Simulation summary

r2SCAN meta-GGA predicts that La3Mg2In4 (C2/m) has an E_f of -0.57 eV/atom.

r2SCAN+rVV10 gives Tl3LaSb2Se6 (C2/m) an E_f of -0.80 eV/atom.

r2SCAN meta-GGA gives Ti3RuCu2 (P4/mmm) an E_f of -0.32 eV/atom.

r2SCAN meta-GGA predicts that Zr4AlC2Se (P-6m2) has an E_f of -1.06 eV/atom.

r2SCAN meta-GGA predicts that monoclinic CsZnPO4 has an E_f of -2.32 eV/atom.

r2SCAN meta-GGA gives CaNi4Ag (F-43m) an E_f of -0.01 eV/atom.

r2SCAN meta-GGA predicts that Heusler Cu2MnIn has an E_f of -0.06 eV/atom.

r2SCAN meta-GGA gives Pd8In2Al (Immm) an E_f of -0.51 eV/atom.